Simulation summary

ωB97M-V/C-PCM//B3LYP-D4 predicts that the rupture of the Si–N linkage upon H2F3⁻ attack on Si(NHSiH3)F2–NHSiH3 (a molecular model of silicon nitride) in aqueous media (3 additional explicit H₂O, etchant at 1 mol L⁻¹, associative reaction path) (remark: this method missed its lab check; no saddle was found, so a constrained structure stands in for it) has a ΔG(TS5, Si-N breaking) at 25 °C relative to separated reactants of -20.4 kJ/mol.